Si0.5Ge0.5(100)(2×1) with one H at each end of every dimer, after taking up 0.8 × 10¹⁴ HF/cm², recoil ejection of SiHF from the surface, individual trajectory after a 7.019 eV surface-normal kick toward the vacuum on SiHF as a whole, linked to the slab by 2 Si–Si bonds, its Si located 1.47 Å below the uppermost atom, 1.22 nm² cell at 0 K
functional: r2SCAN molecular dynamics
kinetic energy of SiHF along the surface normal at t = 151.3 fs: 0.43 eV